Computed values

We ran r2SCAN on SrHfPtAu2 (P21/m) and found that its energy of formation is -0.91 eV per atom. We ran r2SCAN on GeO$_{2}$Ti$_{2}$ (Pnma) and found that its density is 5.52 g/cm³, its energy above competing phases is 299 meV/atom, its cohesive energy is 5.78 eV/atom and its states at Fermi level is 0.38 per eV per atom. When M-type hexaferrite CaFe$_{12}$O$_{19}$ is calculated with r2SCAN linear response, the Curie-Weiss temperature by linear response is -1297 K, the mean-field Curie temperature by linear response is 1098 K and the spin-wave stiffness by linear response is 555 meV Å². We ran r2SCAN on Cs$_{4}$NNaPbS$_{3}$ (P$\bar{1}$) and found that its density is 4.02 g/cm³, its energy above competing phases is 73 meV/atom, its cohesive energy is 2.99 eV/atom and its states at Fermi level is 0.12 per eV per atom. We ran r2SCAN+rVV10 on As$_{2}$NiS$_{4}$ (P2$_{1}$/c) and found that its volume is 20.1 Å³ per atom. We ran HSE06 on AlLa$_{2}$N$_{2}$O$_{4}$Ta (I4/mmm) and found that its calculated band gap is 3.07 eV. When Cs$_{23}$O$_{35}$Ti$_{12}$ (Cm) is calculated with r2SCAN+U, the volume is 23.8 Å³ per atom. When cesium strontium iodide (Pnma) is calculated with r2SCAN, the density is 4.15 g/cm³ and the cohesive energy is 3.17 eV/atom. When CsSrI3 (Cmcm) is measured, the density is 4.25 g/cm³ (single crystal, Eu-doped). We ran r2SCAN on AsCuGeHf (P4/nmm) and found that its volume is 16.4 Å³ per atom. We ran r2SCAN on LuMoO3 (Pnma) and found that its largest atomic moment is 1.50 μB, its magnetisation is 0.00 T and its lead of parallel spins over the best other order is -144 meV per magnetic atom. When the (0001) face of FLi$_{2}$N$_{2}$Nb (P$\bar{3}$m1) is calculated with r2SCAN, the surface energy is 0.79 J/m². When Pd6Sn2Ge (Pnma) is calculated with r2SCAN, the energy of formation is -0.50 eV per atom. We ran r2SCAN on thallium orthosilicate (I4$_{1}$/a) and found that its volume is 22.9 Å³ per atom. When GeSbAsSe5 (R3m) is calculated with r2SCAN+rVV10, the density is 5.74 g/cm³, the energy above competing phases is 97 meV/atom, the cohesive energy is 3.08 eV/atom and the states at Fermi level is 0.49 per eV per atom. We ran r2SCAN+U+rVV10 on manganese dioxide (Pbcn) and found that its net moment is 0.00 μB per atom. When Sc2Zr4O8Se2S (P63/mmc) is calculated with r2SCAN+rVV10, the density is 5.35 g/cm³, the energy above competing phases is 46 meV/atom and the cohesive energy is 6.99 eV/atom. We ran r2SCAN+rVV10 on SeTeW (Cm) and found that its shear modulus is 28 GPa and its Young's modulus is 69 GPa. We ran r2SCAN on NbTcTi$_{2}$ (Fm$\bar{3}$m) and found that its density is 7.43 g/cm³, its energy above competing phases is 161 meV/atom, its cohesive energy is 5.66 eV/atom and its states at Fermi level is 1.41 per eV per atom. We ran r2SCAN on RhW (Pmma) (spin-unpolarized) and found that its calculated band gap is 0.00 eV. As measured, RhW (phase not stated) has a band gap of 0 eV (a metal, no gap). We ran HSE06 on ordered Cd$_{0.5}$Zn$_{0.5}$S (Pna2$_{1}$) and found that its calculated least direct gap is 2.66 eV, its density is 4.45 g/cm³ and its energy above competing phases is 6 meV/atom. We ran r2SCAN+rVV10 on the (11$\bar{2}$0) face of Te$_{2}$TiV (P6$_{3}$/mmc) and found that its work function is 4.31 eV. We ran r2SCAN on Co$_{7}$Pd$_{2}$S$_{8}$ (R3m) and found that its energy of formation is -0.39 eV per atom. We ran r2SCAN+U on CoIr$_{2}$NiO$_{6}$ (P2$_{1}$/m) and found that its volume is 10.8 Å³ per atom. We ran r2SCAN on Sc4O (Cmce) and found that its volume is 19.4 Å³ per atom.